Computed values

| compound | symmetry | case | lab value | method | remark | computed smallest direct gap [eV] |
|---|---|---|---|---|---|---|
| InAlPAs | R3m | - | - | PBEsol+D3(BJ) | - | 1.343 |
| CdSiCS | P3m1 | - | - | GW (G₀W₀@PBE) | - | 1.681 |
| K2Te (potassium telluride) | Fm-3m | +3.6% shear deformation between [001] and [110] | - | DFT-PBE | - | 2.142 |
| GeTe (germanium telluride) | - | atomically thin sheet, both in-plane lattice constants changed by -1% | - | WC | - | 0.659 |
| PX-phase lead titanate | - | under uniaxial strain of -1% in the [110] direction | - | optB88-vdW | - | 2.348 |
| LuGa3O6 | Cm | - | - | rSCAN | - | 2.917 |
| CaZnPt2F12 | P-1 | - | - | DFT (r2SCAN) | - | 2.725 |
| wurtzite aluminum antimonide | P6_3mc | - | AlSb (phase not stated): smallest direct gap = 2.3 eV (0 K, at zone centre) | DFT-PBEsol | - | 0.967 |
| LaAgO2 | R-3m | at a pressure of 10 GPa | - | GW (G₀W₀@PBE) | - | 3.734 |
| Ga4P3As | Amm2 | at 6 GPa | - | GW (G₀W₀@PBEsol) | - | 1.887 |
| orthorhombic sodium chromate | - | - | - | B3LYP | doubtful | 4.489 |
| ordered MgSe0.75Te0.25 | P3m1 | ε = +1.6% along [1-100], all other strain components zero | - | GW (G₀W₀@PBEsol) | - | 2.838 |
| ordered Hf0.4Ti0.6O2 | C2/m | - | - | DFT-PBEsol | - | 1.598 |
| ordered Sn0.125Si0.375Ge0.5 | P-43m | - | - | DFT (r2SCAN) | - | 0.502 |
| CaPb2Zr3O9 | P4mm | - | - | hybrid DFT (HSE06) | - | 4.555 |
| Ga5AlN6 | P3m1 | +1.2% equibiaxial strain in (0001) | - | GW (G₀W₀@PBE) | - | 3.219 |
| SiC (silicon carbide) | P3m1 | -1.5% equibiaxial strain in (10-10) | unstrained SiC (cubic, F-43m): smallest direct gap = 6.0 eV (300 K) | hybrid DFT (HSE06) | - | 3.857 |
| brownmillerite Sr2In2O5 | Ima2 | - | - | HSE06@PBE | - | 2.291 |
| Tl2RbBiI6 | Fm-3m | - | - | DFT-PBE | - | 2.542 |
| Na3SbS4 (sodium thioantimonate) | I-43m | at a pressure of 2 GPa | - | HSE06@PBE | - | 3.074 |
| CuAu-I Ga0.5Al0.5As | - | ε = +3% along [100], all other strain components zero | - | DFT (LDA) | - | 0.739 |
| rock-salt NaF | Fm-3m | - | band gap = 11.5 eV (approximate) | GW (G₀W₀@PBE) | - | 10.28 |
| cotunnite (lead chloride) | - | under uniaxial strain of +1.6% in the [100] direction | unstrained PbCl2 (orthorhombic, Pnma): band gap = 4.86 eV (5 K, from n=1 and n=2 excitons, assumed hydrogenic, exciton series) | HSE06@PBE | - | 5.000 |
| 2H-YCuO2 | P6_3/mmc | at a pressure of 3 GPa | - | hybrid DFT (HSE06) | - | 4.276 |